First-principles data

When SiC (space group F-43m, #216) ([110] tensile deformation with full transverse and shear relaxation) is calculated with r2SCAN, the volume strain ε_V in tension at ε = 1% is 0.7 %, the volume strain ε_V in tension at ε = 2.5% is 1.8 %, the volume strain ε_V in tension at ε = 5% is 3.5 %, the volume strain ε_V in tension at ε = 7.5% is 5.1 %, the volume strain ε_V in tension at ε = 10% is 6.7 % and the volume strain ε_V in tension at ε = 12.5% is 8.2 %.

We ran r2SCAN on TiN (space group Fm-3m, #225) (pulled along [111] under a steady isostatic pressure of 8 GPa, otherwise free to deform, stress and strain zeroed after pressurization) and found that its volume strain ε_V in tension at ε = 15% is 8.3 % and its volume strain ε_V in tension at ε = 17.5% is 9.9 %.

We ran r2SCAN on Rh (space group Fm-3m) (under a constant hydrostatic tension of 2 GPa, in tension along [100], other stresses relaxed, stress and strain counted from the hydrostatic state) (remark: run without spin, though a magnetic state lies lower at the highest stress) and found that its volume strain ε_V in tension at ε = 1% is 0.4 %, its volume strain ε_V in tension at ε = 2.5% is 1.1 %, its volume strain ε_V in tension at ε = 5% is 2.2 %, its volume strain ε_V in tension at ε = 7.5% is 3.4 % and its volume strain ε_V in tension at ε = 10% is 4.7 %.

When PtAl2 (space group Fm-3m, #225) (C1 (fluorite) structure, fully relaxed tensile deformation in the [100] direction) is calculated with r2SCAN (remark: past the first instability in r2SCAN), the volume strain ε_V in tension at ε = 25% is 5.1 %, the volume strain ε_V in tension at ε = 27.5% is 5.9 %, the volume strain ε_V in tension at ε = 30% is 6.8 %, the volume strain ε_V in tension at ε = 32.5% is 7.8 %, the volume strain ε_V in tension at ε = 35% is 9.2 % and the volume strain ε_V in tension at ε = 37.5% is 10.2 %.

When NiAl (space group Pm-3m, #221) (strained along the (111) plane normal, no lateral cell relaxation) is calculated with r2SCAN (remark: past the first instability in r2SCAN), the volume strain ε_V in tension at ε = 15% is 15.0 %, the volume strain ε_V in tension at ε = 18% is 18.0 %, the volume strain ε_V in tension at ε = 21% is 21.0 %, the volume strain ε_V in tension at ε = 24% is 24.0 %, the volume strain ε_V in tension at ε = 27% is 27.0 % and the volume strain ε_V in tension at ε = 30% is 30.0 %.

We ran r2SCAN on WSi2 (space group I4/mmm) (C11b structure, in shear on (010) along [100], other stresses relaxed) and found that its volumetric strain at a shear strain of 1.4% is 0.0 %, its volumetric strain at a shear strain of 3.5% is 0.1 %, its volumetric strain at a shear strain of 7% is 0.5 %, its volumetric strain at a shear strain of 10.5% is 1.2 % and its volumetric strain at a shear strain of 14% is 2.1 %.

We ran r2SCAN on RuAl (space group Pm-3m, #221) (strained along the (111) plane normal, no lateral cell relaxation) (remark: run without spin, though a magnetic state lies lower at the highest stress; past the first instability in r2SCAN) and found that its volume strain ε_V in tension at ε = 18% is 18.0 %, its volume strain ε_V in tension at ε = 21% is 21.0 %, its volume strain ε_V in tension at ε = 24% is 24.0 %, its volume strain ε_V in tension at ε = 27% is 27.0 %, its volume strain ε_V in tension at ε = 30% is 30.0 % and its volume strain ε_V in tension at ε = 33% is 33.0 %.

When InAs (space group F-43m, #216) ([111] tensile deformation with full transverse and shear relaxation) is calculated with r2SCAN, the volume strain ε_V in tension at ε = 1% is 0.5 %, the volume strain ε_V in tension at ε = 2.5% is 1.4 %, the volume strain ε_V in tension at ε = 5% is 2.9 %, the volume strain ε_V in tension at ε = 7.5% is 4.5 %, the volume strain ε_V in tension at ε = 10% is 6.3 % and the volume strain ε_V in tension at ε = 12.5% is 8.2 %.

We ran r2SCAN on ZrO2 (space group P4_2/nmc, #137) (tetragonal structure, in shear on (010) along [100], other stresses relaxed) (remark: past the first instability in r2SCAN) and found that its volumetric strain at a shear strain of 22.8% is 8.3 % and its volumetric strain at a shear strain of 24.5% is 11.8 %.

When ZrB2 (space group P6/mmm, #191) (AlB2-type, (11-20)[0001] shear, other stress components relaxed) is calculated with r2SCAN, the volumetric strain at a shear strain of 1.4% is 0.0 %, the volumetric strain at a shear strain of 3.5% is 0.1 %, the volumetric strain at a shear strain of 7% is 0.5 %, the volumetric strain at a shear strain of 10.5% is 1.1 %, the volumetric strain at a shear strain of 14% is 2.0 % and the volumetric strain at a shear strain of 17.5% is 3.0 %.

When an ordered alloy with tin at a site fraction x = 1/2 on the germanium sublattice of Ge (space group Fd-3m, #227) (charge-neutral GeSn cell with F-43m symmetry, sheared on the (111) plane in the [11-2] direction, remaining stresses relaxed to zero) is calculated with r2SCAN, the volumetric strain at a shear strain of 1.4% is 0.0 %, the volumetric strain at a shear strain of 3.5% is 0.0 %, the volumetric strain at a shear strain of 7% is 0.0 %, the volumetric strain at a shear strain of 10.5% is -0.1 %, the volumetric strain at a shear strain of 14% is -0.2 % and the volumetric strain at a shear strain of 17.5% is -0.5 %.

We ran r2SCAN on GaAs (space group F-43m, #216) (strained along the (111) plane normal, no lateral cell relaxation) (remark: past the first instability in r2SCAN) and found that its volume strain ε_V in tension at ε = 15% is 15.0 %, its volume strain ε_V in tension at ε = 16.5% is 16.5 % and its volume strain ε_V in tension at ε = 18% is 18.0 %.

When an ordered alloy with oxygen at a site fraction x = 1/16 on the silicon sublattice of Si (space group Fd-3m, #227) (uncharged Imm2 Si15O, (111)[11-2] slip system, all stresses but the applied shear relaxed) is calculated with r2SCAN (remark: the cell distorts with no load, and only one orientation of that was followed), the volumetric strain at a shear strain of 21% is -1.3 %, the volumetric strain at a shear strain of 24.5% is -2.0 %, the volumetric strain at a shear strain of 28% is -2.7 %, the volumetric strain at a shear strain of 31.5% is -3.6 % and the volumetric strain at a shear strain of 35% is -4.5 %.

We ran r2SCAN on Ta (space group Im-3m, #229) (uniaxial tension along [100] superimposed on a constant hydrostatic tensile stress of 2 GPa, other stress components relaxed, stress and strain relative to the hydrostatic state) and found that its volume strain ε_V in tension at ε = 15% is 3.9 %, its volume strain ε_V in tension at ε = 16.4% is 4.2 %, its volume strain ε_V in tension at ε = 17.5% is 4.4 %, its volume strain ε_V in tension at ε = 18.1% is 4.4 %, its volume strain ε_V in tension at ε = 18.8% is 4.4 % and its volume strain ε_V in tension at ε = 20% is 4.5 %.

We ran r2SCAN on Mo (space group Im-3m, #229) (under [110] uniaxial compressive stress) and found that its relative volume change at 0.8% compressive strain is -0.3 %, its relative volume change at 2% compressive strain is -0.7 %, its relative volume change at 4% compressive strain is -1.3 %, its relative volume change at 6% compressive strain is -1.9 %, its relative volume change at 8% compressive strain is -2.3 % and its relative volume change at 10% compressive strain is -2.4 %.

We ran r2SCAN on CoSi2 (space group Fm-3m, #225) (C1 (fluorite) structure, balanced biaxial tensile strain in (110), out-of-plane lattice spacing relaxed) (remark: past the first instability in r2SCAN) and found that its volume strain ε_V at 6% in-plane biaxial strain is 4.7 %, its volume strain ε_V at 8% in-plane biaxial strain is 5.5 %, its volume strain ε_V at 10% in-plane biaxial strain is 6.9 %, its volume strain ε_V at 12% in-plane biaxial strain is 8.4 %, its volume strain ε_V at 13.5% in-plane biaxial strain is 9.4 % and its volume strain ε_V at 13.8% in-plane biaxial strain is 9.4 %.

We ran r2SCAN on an ordered alloy with silicon at a site fraction x = 1/8 on the aluminum sublattice of AlN (space group P6_3mc, #186) (wurtzite phase, neutral Al7SiN8 cell with P3m1 symmetry, sheared on the (10-10) plane in the [-12-10] direction, all other stresses relaxed to zero) and found that its volumetric strain at a shear strain of 1.4% is 0.0 %, its volumetric strain at a shear strain of 3.5% is 0.0 %, its volumetric strain at a shear strain of 7% is 0.0 %, its volumetric strain at a shear strain of 10.5% is -0.1 %, its volumetric strain at a shear strain of 14% is -0.3 % and its volumetric strain at a shear strain of 17.5% is -0.6 %.

When La2O3 (space group P-3m1, #164) (A-type structure, in shear on (0001) along [-12-10], other stresses relaxed) is calculated with r2SCAN (remark: the indices depend on the axes' setting, which may be turned 180° about c from the usual one), the volumetric strain at a shear strain of 21% is 6.3 %.

We ran r2SCAN on Ru (space group P6_3/mmc, #194) (pulled along [2-1-10] under a steady isostatic pressure of 4 GPa, otherwise free to deform, stress and strain zeroed after pressurization) and found that its volume strain ε_V in tension at ε = 13.8% is 5.7 % and its volume strain ε_V in tension at ε = 15% is 5.8 %.

When Fe (space group Im-3m, #229) ((112)[-1-11] shear loading, all other σ_ij = 0) is calculated with PBEsol, the volumetric strain at a shear strain of 1.4% is 0.0 %, the volumetric strain at a shear strain of 3.5% is 0.0 %, the volumetric strain at a shear strain of 7% is 0.2 %, the volumetric strain at a shear strain of 10.5% is 0.5 %, the volumetric strain at a shear strain of 14% is 0.9 % and the volumetric strain at a shear strain of 17.5% is 1.3 %.

We ran r2SCAN on GaN (space group P63mc) (wurtzite structure, in uniaxial strain normal to (10-10), lateral lattice held) and found that its volume strain ε_V in tension at ε = 16.2% is 16.2 %, its volume strain ε_V in tension at ε = 18% is 18.0 % and its volume strain ε_V in tension at ε = 21% is 21.0 %.

When Al (space group Fm-3m, #225) (strained along the (110) plane normal, no lateral cell relaxation) is calculated with r2SCAN (remark: past the first instability in r2SCAN), the volume strain ε_V in tension at ε = 18% is 18.0 %, the volume strain ε_V in tension at ε = 21% is 21.0 %, the volume strain ε_V in tension at ε = 24% is 24.0 %, the volume strain ε_V in tension at ε = 27% is 27.0 %, the volume strain ε_V in tension at ε = 30% is 30.0 % and the volume strain ε_V in tension at ε = 33% is 33.0 %.

We ran r2SCAN on ZnO (space group P63mc) (wurtzite structure, in shear on (0001) along [1-100], other stresses relaxed) and found that its volumetric strain at a shear strain of 21% is -2.2 %, its volumetric strain at a shear strain of 24.5% is -3.0 %, its volumetric strain at a shear strain of 28% is -4.0 %, its volumetric strain at a shear strain of 31.5% is -4.9 %, its volumetric strain at a shear strain of 35% is -6.1 % and its volumetric strain at a shear strain of 38.5% is -7.2 %.

When C (space group Fd-3m) (under a constant hydrostatic tension of 2 GPa, in tension along [111], other stresses relaxed, stress and strain counted from the hydrostatic state) is calculated with r2SCAN, the volume strain ε_V in tension at ε = 13.8% is 12.6 % and the volume strain ε_V in tension at ε = 15% is 13.2 %.

When CdTe (space group F-43m, #216) ([100] tensile deformation with full transverse and shear relaxation) is calculated with r2SCAN (remark: past the first instability in r2SCAN), the volume strain ε_V in tension at ε = 47.5% is 9.8 %.

When SrTiO3 (space group Pm-3m) (cubic perovskite structure, in shear on (110) along [001], other stresses relaxed) is calculated with r2SCAN (remark: in r2SCAN the structure is unstable, or nearly so, even before it's strained), the volumetric strain at a shear strain of 21% is 1.1 %, the volumetric strain at a shear strain of 24.5% is 1.6 %, the volumetric strain at a shear strain of 28% is 2.3 %, the volumetric strain at a shear strain of 31.5% is 3.3 %, the volumetric strain at a shear strain of 35% is 4.4 % and the volumetric strain at a shear strain of 38.5% is 6.0 %.

When TaAl3 (space group I4/mmm) (D022 structure, in tension along [001], other stresses relaxed) is calculated with r2SCAN, the volume strain ε_V in tension at ε = 1% is 0.7 %, the volume strain ε_V in tension at ε = 2.5% is 1.8 %, the volume strain ε_V in tension at ε = 5% is 3.6 %, the volume strain ε_V in tension at ε = 7.5% is 5.6 %, the volume strain ε_V in tension at ε = 10% is 7.7 % and the volume strain ε_V in tension at ε = 12.5% is 9.8 %.

When Al2O3 (space group R-3c) (corundum-type structure, in tension along [0001], other stresses relaxed) is calculated with r2SCAN (remark: past the first instability in r2SCAN), the volume strain ε_V in tension at ε = 15% is 11.4 %, the volume strain ε_V in tension at ε = 17.5% is 13.8 %, the volume strain ε_V in tension at ε = 20% is 16.6 %, the volume strain ε_V in tension at ε = 21.2% is 18.0 % and the volume strain ε_V in tension at ε = 22.5% is 20.0 %.

We ran r2SCAN on Al3Sc (space group Pm-3m, #221) (L1_2 phase, under uniaxial tensile stress along [111]) and found that its volume strain ε_V in tension at ε = 1% is 0.7 %, its volume strain ε_V in tension at ε = 2.5% is 1.8 %, its volume strain ε_V in tension at ε = 5% is 3.6 %, its volume strain ε_V in tension at ε = 7.5% is 5.5 %, its volume strain ε_V in tension at ε = 10% is 7.6 % and its volume strain ε_V in tension at ε = 12.5% is 9.8 %.

We ran r2SCAN on W (space group Im-3m, #229) ((110)[1-11] shear loading, all other σ_ij = 0) and found that its volumetric strain at a shear strain of 1.4% is 0.0 %, its volumetric strain at a shear strain of 3.5% is 0.0 %, its volumetric strain at a shear strain of 7% is 0.2 %, its volumetric strain at a shear strain of 10.5% is 0.5 %, its volumetric strain at a shear strain of 14% is 0.8 % and its volumetric strain at a shear strain of 17.5% is 1.2 %.

We ran r2SCAN on Au (space group Fm-3m, #225) ([111] tensile deformation with full transverse and shear relaxation) (remark: past the first instability in r2SCAN) and found that its volume strain ε_V in tension at ε = 18.8% is 8.2 % and its volume strain ε_V in tension at ε = 20% is 9.0 %.

We ran r2SCAN on RuSi (space group Pm-3m, #221) ([110] tensile deformation with full transverse and shear relaxation) and found that its volume strain ε_V in tension at ε = 1% is 0.3 %, its volume strain ε_V in tension at ε = 2.5% is 0.9 % and its volume strain ε_V in tension at ε = 5% is 2.1 %.